Simulation summary

crystal & symmetry & system & theory & remark & result \\
\hline
orthorhombic perovskite O$_3$SrZr & Pnma, orthorhombic & uniaxially strained by +1.2% along [100] & PET-OMAD-S (machine-learned potential) & - & energy relative to the unstrained cell 1.215 meV/atom; uniaxial stress, positive in tension 2.401 GPa \\
orthorhombic ordered Sn$_{0.2}$Ge$_{0.8}$Se & Immm, orthorhombic & uniaxial [001] strain of +2%, laterally clamped & PBEsol & - & energy relative to the unstrained cell 3.044 meV/atom; uniaxial stress, positive in tension 2.228 GPa \\
rhombohedral F$_6$Rb$_3$Sb & R3, rhombohedral & -2% equibiaxial strain in (0001) & PBEsol & - & energy relative to the unstrained cell 3.287 meV/atom; mean in-plane stress, positive in tension -1.122 GPa \\
tetragonal CaCoGe$_2$Ni & I$\bar{4}$m2, tetragonal & -3% equibiaxial strain in (001) & r2SCAN & doubtful & energy relative to the unstrained cell 15.40 meV/atom; mean in-plane stress, positive in tension -5.000 GPa \\
monoclinic Al$_8$CoIrPt$_4$ & C2/m, monoclinic & -1.6% equibiaxial strain in (010) & PET-OMAD-S (machine-learned potential) & - & energy relative to the unstrained cell 7.862 meV/atom; mean in-plane stress, positive in tension -5.436 GPa \\
monoclinic Ge$_2$NbSi$_2$W & C2/m, monoclinic & +1.6% equibiaxial strain in (001) & PET-MAD-S 1.6 (machine-learned potential) & - & energy relative to the unstrained cell 8.820 meV/atom; mean in-plane stress, positive in tension 5.866 GPa \\
tetragonal CrO$_6$Sn$_2$ & P4$_2$/mnm, tetragonal & uniaxial [110] strain of -2.4%, laterally clamped & MACE-MPA-0 (machine-learned potential) & - & energy relative to the unstrained cell 7.150 meV/atom; uniaxial stress, positive in tension -8.786 GPa \\
Zr3Se5Te & R3 & -1.5% biaxial strain in the (0001) plane & r2SCAN+D3(BJ) & - & energy relative to the unstrained cell 5.062 meV/atom; mean in-plane stress, positive in tension -2.019 GPa \\
Fe7Al & I4/mmm & +3.6% biaxial strain in the (001) plane, other dimensions held & PBEsol & - & energy relative to the unstrained cell 24.00 meV/atom; mean in-plane stress, positive in tension 9.774 GPa \\
monoclinic Ba$_3$MoO$_6$ & C2/m, monoclinic & +2.25% shear, axes [100] and [010] & PET-MAD-S 1.6 (machine-learned potential) & - & energy relative to the unstrained cell 0.248 meV/atom; shear stress 0.244 GPa \\
antifluorite Mg2Ge & Fm-3m & +2% biaxial strain in the (111) plane & SevenNet-l3i5+D3(BJ) (machine-learned potential) & - & energy relative to the unstrained cell 4.847 meV/atom; mean in-plane stress, positive in tension 1.786 GPa \\
1T-HfSe$_2$ & P$\bar{3}$m1, trigonal & +3.38% shear, axes [11$\bar{2}$0] and [1$\bar{1}$00] & r2SCAN+D3(BJ) & - & energy relative to the unstrained cell 4.609 meV/atom; shear stress 1.740 GPa \\
tetragonal PdS & - & uniaxially strained by +2.4% along [100] & SevenNet-l3i5 (machine-learned potential) & - & energy relative to the unstrained cell 1.924 meV/atom; uniaxial stress, positive in tension 1.481 GPa \\
In4PSb3 & R3m & -1.5% uniaxial strain along [0001] & PET-OMat-S (machine-learned potential) & - & energy relative to the unstrained cell 1.846 meV/atom; uniaxial stress, positive in tension -1.128 GPa \\
monoclinic CGe$_6$PbSi$_6$ & Cm, monoclinic & -1% equibiaxial strain in (001) & PET-OMAD-S (machine-learned potential) & - & energy relative to the unstrained cell 1.938 meV/atom; mean in-plane stress, positive in tension -1.541 GPa \\
orthorhombic Hf$_2$InTi$_2$ & Pmmm, orthorhombic & +2% equibiaxial strain in (001) & PBEsol & doubtful & energy relative to the unstrained cell 6.549 meV/atom \\
monoclinic CdMnTe$_2$ & Cm, monoclinic & -1% equibiaxial strain in (001) & SevenNet-0 (machine-learned potential) & - & energy relative to the unstrained cell 1.006 meV/atom; mean in-plane stress, positive in tension -0.461 GPa \\
Cr8Co & I4/mmm & +2.4% uniaxial strain along [100], other dimensions held & SevenNet-l3i5 (machine-learned potential) & - & energy relative to the unstrained cell 5.387 meV/atom; uniaxial stress, positive in tension 6.064 GPa \\
chalcopyrite-type CuN$_2$P & - & +0.8% equibiaxial strain in (100) & PET-OMat-S (machine-learned potential) & - & energy relative to the unstrained cell 1.184 meV/atom; mean in-plane stress, positive in tension 2.405 GPa \\
orthorhombic ordered HgSe$_{0.125}$Te$_{0.875}$ & Pmm2, orthorhombic & +2.4% equibiaxial strain in (001) & PET-OMAD-S (machine-learned potential) & - & energy relative to the unstrained cell 3.281 meV/atom; mean in-plane stress, positive in tension 0.678 GPa \\
cubic Al$_3$Ti & - & uniaxially strained by -3% along [110] & EAM (force field) & - & energy relative to the unstrained cell 8.608 meV/atom; uniaxial stress, positive in tension -5.835 GPa \\
rhombohedral CaF$_6$Si & R$\bar{3}$, rhombohedral & uniaxial [0001] strain of +2%, laterally clamped & SevenNet-l3i5+D3(BJ) (machine-learned potential) & - & energy relative to the unstrained cell 0.892 meV/atom; uniaxial stress, positive in tension 1.070 GPa \\
CdCN2 & R-3m & +1.2% shear strain between [11-20] and [0001] & r2SCAN & - & energy relative to the unstrained cell 0.109 meV/atom; shear stress 0.123 GPa \\
tetragonal O$_3$SrTi & I4/m, tetragonal & +2% equibiaxial strain in (001) & PET-OMAD-S (machine-learned potential) & - & energy relative to the unstrained cell 2.601 meV/atom; mean in-plane stress, positive in tension 1.845 GPa \\